barium iron oxide Ba₄Fe₄O₁₁ (space group I4/mmm, no. 139) by r²SCAN -> magnetization M 0.0 μ_B/atom
Sc₃BN (space group R3̄m, no. 166) by GGA-PBEsol -> magnetization M 0.0 μ_B/atom
Cu2TiO3 (space group Pmmn) by r²SCAN+U+rVV10 -> magnetization M 0.0 μ_B/atom
ScAlN2 (space group R-3m) by r²SCAN+rVV10 -> magnetization M 0.0 μ_B/atom
TiZnRbOF₅ (space group Imma, no. 74) by PBE0 -> magnetization M 0.0 μ_B/atom
Li-Ga compound LiGa₂ (space group Imma, no. 74) by r²SCAN -> magnetization M 0.0 μ_B/atom
sodium scandium selenide Na₇ScSe₂ (space group R3̄m, no. 166) by r²SCAN -> magnetization M 0.0 μ_B/atom
ZrNb2 (space group P-3m1) by r²SCAN+D4 -> magnetization M 0.0 μ_B/atom
wurtzite AlAs by r²SCAN -> magnetization M 0.0 μ_B/atom
tin selenide SnSe (space group Pbca, no. 61) by r²SCAN -> magnetization M 0.0 μ_B/atom
Sb₂S₃ (space group R3̄m, no. 166) by rev-vdW-DF2 -> magnetization M 0.0 μ_B/atom
Ga₂LiCsSe₂Cl₄ (space group P1, no. 1) by HSE -> magnetization M 0.0 μ_B/atom
Rb2Co2PtTe6 (space group P-31m) by r²SCAN -> magnetization M 0.0 μ_B/atom
M-Ta₃LiO₈ by r²SCAN -> magnetization M 0.0 μ_B/atom
magnesium zirconium oxide Mg₄Zr₁₃O₃₀ (space group P1̄, no. 2) by r²SCAN -> magnetization M 0.0 μ_B/atom
YSb₂O₄Cl (space group P42₁2, no. 90) by r²SCAN -> magnetization M 0.0 μ_B/atom
In₂B₃Se₃ (space group P1̄, no. 2) by r²SCAN -> magnetization M 0.0 μ_B/atom
LiMnF3 (space group P-3c1) by r²SCAN+U (remark: the magnetic order is undecided) -> magnetization M 0.0 μ_B/atom
Mg-Cu-Zn compound MgCuZn (space group Imma, no. 74) by r²SCAN -> magnetization M 0.0 μ_B/atom
barium yttrium aluminum oxide Ba₆Y₂Al₄O₁₅ (space group P2/c, no. 13) by r²SCAN -> magnetization M 0.0 μ_B/atom
Ga₄As₂S₃ (space group Cmc2₁, no. 36) by r²SCAN+rVV10 -> magnetization M 0.0 μ_B/atom
iridium germanide IrGe₂ (space group Fm3̄m, no. 225) by rev-vdW-DF2 -> magnetization M 0.0 μ_B/atom
rhombohedral AlBiO₃ by r²SCAN -> magnetization M 0.0 μ_B/atom
potassium molybdenum oxide KMo₄O₆ (space group P4/mbm, no. 127) by r²SCAN -> magnetization M 0.0 μ_B/atom